Simulation summary

Calculations on thermal ALD of WSi2 on Si-terminated tetragonal WSi2(112) using W(CO)6, SiH4 and H2 in sequence (doses: 10 Pa for 2 s then 100 Pa for 10 s then 100 Pa for 10 s, with 5 s purges) with a mean-field microkinetic model on RPBE//rev-vdW-DF2 (worse than guessing on published processes) (remark: this model missed its lab check; growth from the precursor alone may be false; the model has no sink for the precursor's carbon, so any that stays limits growth; saturation is unsure, as dense layers rebuild the surface; no growth of WSi2; that may be false, as this functional puts deposition too far uphill) yield a net areal density of Si atoms added per cycle at 100 °C of 0.00 atoms/nm², a net areal density of W atoms added per cycle at 100 °C of 0.00 atoms/nm², a net areal density of Si atoms added per cycle at 200 °C of 0.00 atoms/nm², a net areal density of W atoms added per cycle at 200 °C of 0.00 atoms/nm², a net areal density of Si atoms added per cycle at 300 °C of 0.00 atoms/nm² and a net areal density of W atoms added per cycle at 300 °C of 0.00 atoms/nm².
With a mean-field microkinetic model on optB88-vdW//rev-vdW-DF2 (worse than guessing on published processes), we obtain for thermal ALD of TiSi2 on Si-terminated C49-TiSi2(021) (axes a < c < b) from Ti(N(CH3)2)4, then SiHCl3, then H2 (doses: 10 Pa for 2 s then 100 Pa for 10 s then 100 Pa for 10 s, with 5 s purges) (remark: this model missed its lab check; the model has no sink for the precursor's carbon, so any that stays limits growth; no growth of TiSi2, with solid TiN favoured; that may be false, as this functional puts deposition too far uphill; not yet steady) a net areal density of Si atoms added per cycle at 100 °C of 0.028 atoms/nm² and a net areal density of Ti atoms added per cycle at 100 °C of 0.00 atoms/nm².